Calculated properties

Crystal & Symmetry & Case & Method & Remark & Result \\
\hline
vacant O site in amorphous In–Ga–Zn oxide (In:Ga:Zn = 2:3:1) & - & 174-atom sample no. 3 & HISS & a learned potential made the glass; not checked against measurements & transition level below conduction band (+2/0, between each charge's most stable site) 0.27 eV \\
third transition state in the aqueous cleavage of the Si-N bond of Si(NH2)2(OH)-N(SiH3)2 (a cluster model of silicon nitride) by HF with H3O⁺ & - & 3 further explicit waters, etchant at 1 mol/L, its parts already together, associative path; at this point: Si-O forms & ωB97M-V/SMD//B3LYP-D4 & - & Si-N Wiberg bond order (bond to the leaving group) 0.69; intrinsic atomic orbital charge on the central Si 1.82 e; intrinsic atomic orbital charge on the leaving N -1.34 e; Si-O Wiberg bond order (forming bond) 0.13 \\
gaseous Ge(OEt) & - & name: ethoxogermanium & binary-encounter-Bethe (BEB) theory on Hartree-Fock orbitals with an ωB97M-V threshold & not checked against measurements & total electron-impact ionization cross section at 8 eV 0.349 Å²; total electron-impact ionization cross section at 10 eV 0.866 Å²; total electron-impact ionization cross section at 12 eV 1.33 Å²; total electron-impact ionization cross section at 15 eV 2.38 Å²; total electron-impact ionization cross section at 20 eV 4.56 Å²; total electron-impact ionization cross section at 30 eV 7.69 Å² \\
the reaction SiH2Br* → SiHBr* + H* on Mo(321) & - & - & rev-vdW-DF2 & this method missed its lab check; the saddle has no imaginary mode on a rigid slab & activation barrier from the adsorbed reactant 0.00 eV \\
CHCHC* dissociation into CHC* and CH* on Ru(0001) & - & - & harmonic transition-state theory on r2SCAN+rVV10//rev-vdW-DF2 & the same calculation in rev-vdW-DF2 missed its lab check on barriers & log10 of the forward rate constant in s⁻¹ (200 °C) 4.4; log10 of the forward rate constant in s⁻¹ (300 °C) 6.0; log10 of the forward rate constant in s⁻¹ (400 °C) 7.2; log10 of the backward rate constant in s⁻¹ (300 °C, per site at unit coverages) 1.6 \\
a-InGaZnO$_4$ (low density, 5.53 g/cc) & - & O atom (bonded to 2 In, 1 Ga and 1 Zn; 3.53 Å from the defect) at an O vacancy (charge +2; the missing O was bonded to 2 In and 2 Zn; nearest metals In at 2.0 Å, Zn at 2.5 Å, In at 2.6 Å, Zn at 3.1 Å and Zn at 3.3 Å) & LAK on r2SCAN geometries & such values missed their lab check; a learned potential made the glass; includes a lasting rearrangement of the glass & quadrupole coupling C_Q of ¹⁷O -1.51 MHz \\
methylated amorphous SiO2 (a model of SiOCH), with 2.8 Si-CH3 and 1.4 OH per nm² & - & RuO4 adsorbed on a full inhibitor layer of butyltrihydroxysilane (bound by Si(nBu)(OH)3 → SiC4H11O3* + H*; 2.8 per nm²), less one molecule per cell,, 1.45 nm² cell & transition-state theory on optB88-vdW//r2SCAN+rVV10 & not checked against measurements; one patch of a glass that a learned potential made; the slab may have a lower form; with estimated vibrations & Arrhenius activation energy of molecular desorption (250 °C) 0.72 eV; log10 of the rate constant of molecular desorption in s⁻¹ (150 °C) 6.8; log10 of the rate constant of molecular desorption in s⁻¹ (250 °C) 8.4; log10 of the rate constant of molecular desorption in s⁻¹ (350 °C) 9.5 \\
the gas-phase dissociative electron attachment e⁻ + Me-amd → CH3NCCH3⁻ + NMe & - & parent molecule: the neutral radical of the N,N'-dimethylacetamidinato ligand & PBE0-D3(BJ)//ωB97X-D3(BJ) & not checked against measurements & thermochemical threshold energy at 0 K 3.00 eV \\
gas-phase dissociative ionization e⁻ + GaMe(NHMe) → GaMe⁺ + NHMe + 2 e⁻ & - & - & CCSD(T)//ωB97X-D3(BJ) & not checked against measurements & thermochemical threshold energy at 0 K 9.73 eV \\
amorphous In-Zn mixed oxide with a molar In-to-Zn ratio of 1:2 & - & O atom (bonded to 1 In and 3 Zn; 2.98 Å from the defect) at an O vacancy (charge 0; the missing O was bonded to 2 In and 2 Zn; nearest metals In at 2.0 Å, Zn at 2.0 Å, Zn at 2.1 Å, In at 2.4 Å and Zn at 3.4 Å) & DFT-r2SCAN & such values missed their lab check; a learned potential made the glass; it may ionize in a larger cell; the sign means little, as η is near 1 & quadrupole coupling C_Q of ¹⁷O -1.84 MHz; field-gradient asymmetry η 0.93 \\
amorphous In-Ga-Zn-O (In:Ga:Zn = 1:1:2) & - & O atom (bonded to 1 In, 1 Ga and 1 Zn; 3.59 Å from the defect) at interstitial H (charge +1; as a hydroxyl; nearest metals Ga at 2.4 Å, Ga at 2.6 Å, In at 2.8 Å, Zn at 3.1 Å and In at 3.3 Å) & DFT-r2SCAN & such values missed their lab check; a learned potential made the glass & quadrupole coupling C_Q of ¹⁷O 5.45 MHz; field-gradient asymmetry η 0.24 \\
surface reaction Rh(CH$_2$CHCH$_2$)$_2$_ads → Rh(CH$_2$CHCH$_2$)(CH$_2$CHCH)_ads + H_ads on RhAl(110), Al/Rh termination & - & - & rev-vdW-DF2 & - & C-H distance in the transition state (breaking bond) 1.56 Å; magnitude of the transition state's imaginary frequency (rigid slab) 749 cm-1; net Bader charge on the adsorbate in the transition state -1.09 e; zero-point correction to the forward barrier -0.10 eV \\
cod/Ir(111) & - & 1.61 nm² cell, cod: 1,5-cyclooctadiene & optB88-vdW//rev-vdW-DF2 & not checked against measurements; a forced packing, past saturation & mean adsorption energy per adsorbate (negative if bound) (3.7 per nm²) -1.33 eV; mean adsorption energy per adsorbate (negative if bound) (4.3 per nm²) -0.53 eV; mean adsorption energy per adsorbate (negative if bound) (5.0 per nm²) 1.15 eV \\
bare α-Al2O3(0001) & - & Mo atom (in Cl4Mo; bonded to 4 Cl, and to 3 O of the surface) of the adsorbed product of the step MoCl5 → MoCl4* + Cl*, coverage 0.73 per nm² & r2SCAN on r2SCAN+rVV10 geometries & the product may have lower forms & Bader charge of Mo (ground state) 2.22 e; local spin moment of Mo (ground state) 0.85 μB \\
c-boron nitride & - & boron-site phosphorus, charge +2, no free-carrier scattering & PBEsol (partly with r2SCAN force constants) + T-matrix and Boltzmann transport & the same calculation in r2SCAN missed its lab check on dopants that give free carriers; the defect's scattering is probably a little low & threshold defect concentration (lowering the lattice thermal conductivity at 300 K by 10%) 1e+19 cm⁻³; threshold defect concentration (lowering the lattice thermal conductivity at 300 K by 50%) 1.8e+20 cm⁻³ \\
bare Rh(111) surface & - & N atom (bonded to 2 C and Zr, and to Rh of the surface; one of 3 alike) of intact adsorbed ZrCp(NMe2)3, coverage 1.01 per nm² & r2SCAN ΔSCF on r2SCAN+rVV10 geometries & not checked against measurements & core-level N 1s binding-energy shift (relative to N bonded to 2 C and Zr in gaseous ZrCp(NMe2)3, after adding the adsorbate-free surface's work function) 0.95 eV; initial-state part of the N 1s shift (relative to N bonded to 2 C and Zr in gaseous ZrCp(NMe2)3, after adding the adsorbate-free surface's work function) 3.23 eV; final-state (screening) part of the N 1s shift (relative to N bonded to 2 C and Zr in gaseous ZrCp(NMe2)3, after adding the adsorbate-free surface's work function) -2.28 eV \\
amorphous In-Ga-Zn-O (In:Ga:Zn = 4:2:3) & - & Ga atom (bonded to 4 O at 1.79 to 1.89 Å), defect-free, quenched sample 1 & r2SCAN with semicore states & such values missed their lab check; a learned potential made the glass & quadrupole coupling C_Q of ⁷¹Ga 17.0 MHz \\
gas-phase dissociation CH2OMe → OCH3 + CH2 & - & parent molecule: methoxymethyl radical & ωB97M-V//ωB97X-D3(BJ) & not checked against measurements & bond dissociation energy at 0 K 4.15 eV \\
ordered Hf$_{0.5}$Zr$_{0.5}$O$_2$ & Pc & oxygen divacancy ($\mathrm{V_{O}}$–$\mathrm{V_{O}}$), an ordered alloy, in its lowest form at each charge & DFT-HSE06 & its two charges lie on unlike sites or axes; not checked against measurements & transition level above the valence band top at a hydrostatic volume change of -1.5% (0/-2) 4.998 eV; transition level above the valence band top at a hydrostatic volume change of +1.5% (0/-2) 4.929 eV; transition level above the valence band top at -2% biaxial strain in the (001) plane (0/-2) 4.909 eV; transition level above the valence band top at +2% biaxial strain in the (001) plane (0/-2) 4.993 eV; transition level above the valence band top at -1% strain under uniaxial stress along [100] (0/-2) 4.915 eV; transition level above the valence band top at +1% strain under uniaxial stress along [100] (0/-2) 4.998 eV \\
the aqueous cleavage of the Ge-Cl bond of Ge(OH)3-Cl by acid hydrolysis with H3O⁺ & - & 3 further explicit waters, etchant at 1 mol/L, associative path & r2SCAN-D4/SMD//B3LYP-D4 & this method missed its lab check; the change with temperature is unreliable; probably too high, as the hydronium must stay beside the bond & log10 of the Eyring rate per bond in s⁻¹ (80 °C, 1 mol/L of etchant) 0.7; log10 of the Eyring rate per bond in s⁻¹ (160 °C, 1 mol/L of etchant) 0.8 \\
Si-Si bond scission by OH⁻(aq) in Si(OSiH$_3$)(SiH$_3$)$_2$-SiH$_3$ (a molecular model of Si under native oxide) & - & 3 further explicit waters, etchant at 1 mol/L, associative path & ωB97M-V/SMD//B3LYP-D4 & this method missed its lab check & electronic energy of the product complex relative to the separated reactants -160.9 kJ/mol \\
amorphous In-Ga-Zn-O (In:Ga:Zn = 5:1:3) & - & O atom (bonded to 2 Ga and 1 Zn at 1.79 to 1.94 Å), defect-free, quenched sample 4 & r2SCAN with semicore states & such values missed their lab check; a learned potential made the glass & quadrupole coupling C_Q of ¹⁷O 5.86 MHz \\
reaction Ca(O$_2$CH)$_2$(g) + e⁻ → Ca(O$_2$CH)⁺(g) + O$_2$CH⁻(g) + e⁻ & - & - & PBE0-D3(BJ)//ωB97X-D3(BJ) & not checked against measurements & thermochemical threshold energy at 0 K 7.72 eV \\
CH3CCH adsorbed on Al/Ni-terminated NiAl(110) precovered with 12.8 Al per nm² & - & 0.94 nm² cell & rev-vdW-DF2 & - & work function change on adsorption -0.47 eV; highest harmonic wavenumber of the adsorbate 2999 cm-1 \\